With LDA, we obtain for ZrNbRuC in P63mc, No. 186 a density of states within about 0.2 eV of the Fermi energy of 0.513 states/eV per atom. Calculations on Sc2HfPt3 in Immm with HISS yield a density of states within about 0.2 eV of the Fermi energy of 0.363 states/eV per atom. Calculations on RuTi3CN in Amm2, No. 38 with SOGGA yield a density of states within about 0.2 eV of the Fermi energy of 0.736 states/eV per atom. With r2SCAN, we obtain for WSn in P6/mmm, No. 191 a density of states within about 0.2 eV of the Fermi energy of 0.511 states/eV per atom, a polarization-averaged intraband plasma energy of 4.917 eV, an in-plane Drude plasma frequency of 4.091 eV, an intraband plasma energy for polarisation parallel to the c axis of 6.251 eV, a product of resistivity and electron mean free path, averaged over directions of 13.05 10⁻¹⁶ Ω m² and a basal-plane ρλ of 17.80 10⁻¹⁶ Ω m². With HSE06, we obtain for TiNiIn in P63/mmc, No. 194 (using the TiPtIn cell parameters) a density of states within about 0.2 eV of the Fermi energy of 0.540 states/eV per atom, a spin polarization near the Fermi level of -0.25 % and a highest spin moment of any atom of 0.043 Bohr magnetons. Calculations on V2Sn in I4/mmm, No. 139 with MS-PBEl yield a density of states within about 0.2 eV of the Fermi energy of 0.658 states/eV per atom and an average electron speed at the Fermi level of 3.257 10⁵ m/s. Calculations on Y3Mg in Pm-3m (on the lattice of Y3Al) with LDA yield a density of states within about 0.2 eV of the Fermi energy of 1.369 states/eV per atom and an average electron speed at the Fermi level of 2.562 10⁵ m/s. Calculations on PdPtSn4 in P4/mmm, No. 123 with r2SCAN yield a density of states within about 0.2 eV of the Fermi energy of 0.339 states/eV per atom, a polarization-averaged intraband plasma energy of 5.937 eV, an in-plane Drude plasma frequency of 5.838 eV, an intraband plasma energy for polarisation parallel to the c axis of 6.129 eV, a product of resistivity and electron mean free path, averaged over directions of 14.26 10⁻¹⁶ Ω m² and a basal-plane ρλ of 14.73 10⁻¹⁶ Ω m².